Computed values

At the PBEsol level, Hf6P2As [P-62m] (remark: without LO-TO splitting) shows a maximum zone-center phonon frequency (no LO-TO splitting) of 316 1/cm.
At the CAM-B3LYP level, Ga2SeS [R3m] (R3m order with 33% unlike pairs) shows a calculated bandgap of 4.7 eV.
According to PBEsol, Ni2CuGa [P4/mmm] (on the lattice of Ni2CuSn) has a ΘD (elastic) of 353.3 K.
At the LAK level, Sr2TeSe2 [I4/mmm] shows a directionally averaged hole effective mass (harmonic mean) of 0.633 m₀.
According to r²SCAN-L, FePtAl2 [P4/mmm] has a formation energy of -0.7 eV atom⁻¹.
At the PBEsol level, LaNiRuGe2 [I-4m2] shows an elastic modulus C33 of 157.6 GPa, an elastic modulus C44 of 82.38 GPa, a Hill-averaged Poisson ratio of 0.275, a longitudinal wave velocity of the polycrystalline aggregate of 5.051 km/s, a vt (polycrystal) of 2.816 km/s and a ΘD (elastic) of 358.8 K.
According to PBEsol, MgLi2GeS4 [I-42m] (on the lattice of MgLi2SnS4) has a ΘD (elastic) of 331.8 K.
According to mBJ, Ge2N2O [Cmc21] (-2% uniaxial strain along [010]) has a me* of 0.39 m₀.
At the PET-OMAD-S (machine-learned potential) level, W2Mo2NbCrC6 [Cm] (-3.6% biaxial strain in the (001) plane) shows a volume per atom of 10 Å³ per atom.
According to PET-OMat-S (machine-learned potential), Nb4Al3 [I4/mmm] (-1.5% biaxial strain in the (001) plane) has a volume per atom of 17 Å³ per atom.
At the PBEsol level, TiCu3 [Pm-3m] (on the lattice of TiPd3) shows an elastic modulus C44 of 42.72 GPa, a largest local magnetic moment (spin contribution) of 0.823 μ_B and a Hill-averaged Poisson ratio of 0.375.
According to PBEsol, Sr4Li3Sn [Pmm2] has a D(E) averaged from about 0.2 eV below to about 0.2 eV above EF of 0.910 states/eV per atom.
According to PBEsol, TaTiRu2 [P4/mmm] has a D(E) averaged from about 0.2 eV below to about 0.2 eV above EF of 1.001 states/eV per atom and an average vF of 3.223 10⁵ m/s.
According to MVS, Sr4SeTe3 [Cmmm] (-1.2% uniaxial strain along [100]) (remark: doubtful) has a me* of 0.36 m₀.
At the rVV10 level, alpha-KrF2 (at 1 GPa) shows a calculated bandgap of 2.5 eV.
At the r2SCAN level, Lu3CuGeS7 [P63] (at 10 GPa) shows a calculated Eg^dir of 2.053 eV.